DFT results

Compound, Symmetry, Case, Functional, Remark, Result
Y2Pt3Pd3, Pmmm, -, SevenNet-l3i5 (machine-learned potential), without LO-TO splitting, highest Γ-point phonon frequency 200 1/cm
CrV, Imma, -, vdW-DF3-opt1, -, V/N 12.0 A^3/atom
AgC2K, P42/mmc, -, LDA, doubtful: it relaxed to a cell whose proportions differ from the given one's by over 8%, electron effective mass 0.29 m0
CuPt-ordered GaP0.5As0.5, -, at 2 GPa, r²SCAN, doubtful, electron effective mass 0.16 m0
CaNaSnTl, F-43m, -, rev-vdW-DF2, -, ν_VRH 0.206; polycrystalline longitudinal sound velocity 3.272 km s⁻¹; polycrystalline transverse sound velocity 1.991 km s⁻¹; Debye temperature from elastic constants 217.1 K
ordered CdS0.5Te0.5, R3m, "R3m ordering, 12% unlike pairs", BEEF-vdW, -, heat of formation -0.53 eV atom⁻¹
CdMg2Te4Zn, I-42m, -2% isotropic strain within the (001) plane, HSE06, -, calculated electronic band gap 2.42 eV
Ga4GePb4S12, P-421c, +2.4% isotropic strain within the (001) plane, PET-OMAD-S (machine-learned potential), -, lowest ω_opt(Γ) (< 0 if imaginary) 24.63 1/cm
Cl5FK2Tc, I4mm, -, SevenNet-0 (machine-learned potential), without LO-TO splitting, highest Γ-point phonon frequency 485 1/cm
titanium phosphide, Fm-3m, -, r²SCAN, -, elastic modulus C44 63.41 GPa; ν_VRH 0.245; polycrystalline longitudinal sound velocity 7.843 km s⁻¹; polycrystalline transverse sound velocity 4.560 km s⁻¹; Debye temperature from elastic constants 604.4 K
CdI2-type silicon disulfide, -, -, optB88-vdW, -, polycrystalline shear modulus in the Voigt-Reuss-Hill approximation 32.75 GPa; VRH-averaged elastic modulus E 80.24 GPa; elastic modulus C11 197.8 GPa; elastic modulus C12 44.30 GPa; elastic modulus C13 10.96 GPa
manganese(III) sulfide, R-3c, at 3 GPa, PBEsol, -, D(E) averaged from about 0.2 eV below to about 0.2 eV above EF 0.589 states/eV per atom; maximum spin magnetic moment on a single atom 1.913 μ_B
ordered Ge0.5Si3.5C, Imm2, sheared by +0.75% between the [010] and [001] axes, r²SCAN, -, calculated electronic band gap 0.00 eV
FeNiPd2, I4/mmm, -, PET-OMat-S (machine-learned potential), -, heat of formation -0.07 eV atom⁻¹
C5H5FBrN, P21/m, -, r²SCAN+D3(BJ), -, heat of formation -0.32 eV atom⁻¹
ordered Pd4Te0.5S0.5, P-4, sheared by +3% between the [110] and [001] axes, HSE06, -, calculated electronic band gap 0.00 eV